Calculated properties

Task: estimate the r2SCAN on HSE06 geometries result for a molybdenum dopant on an aluminum site in α-alumina (charge -1, spin 1, about C3 symmetry, nucleus: Al with 6 O at 1.80 to 2.00 Å, 3.29 Å from the atom with the most spin, mean of 3 alike).
Answer: ²⁷Al CQ -4.37 MHz and local spin population from Voronoi analysis 0.004 electrons

Q: What does HSE06 hybrid DFT give for the germanium-oxygen pair (Ge(Al)–O(N)) in wurtzite aluminum nitride (charge +1, spin 1/2, about Cs symmetry, nucleus: Al with 1 O at 1.83 Å and 3 N at 1.86 to 1.89 Å, 3.29 Å from the atom with the most spin, mean of 2 alike) (remark: this charge is never the stable one)?
A: The ²⁷Al CQ is 7.59 MHz, the EFG asymmetry parameter η is 0.68, the local spin population from Voronoi analysis is 0.005 electrons, the spin-up minus spin-down s occupation in the atom's PAW sphere is -0.001 electrons and the integrated d spin density inside the atomic PAW sphere is -0.001 electrons.